First-principles data

gaseous Ta(NtBu)Cl3, name: (tert-butylimido)trichlorotantalum
functional: ωB97M-V//ωB97X-D3(BJ)
N 2p weight in the hole orbital created by vertical ionization: 50 %
Ta 5d weight in the hole orbital created by vertical ionization: 16 %
Cl 3p weight in the hole orbital created by vertical ionization: 15 %
C 2p weight in the hole orbital created by vertical ionization: 13 %
root-mean-square radius of the orbital emptied on vertical ionisation: 1.9 Å